formula; symmetry; case; theory; surface energy γ [J m-2]
HfMoPdTi (110); P4mm, tetragonal; 9.1 Å thin film; mBEEF; 2.1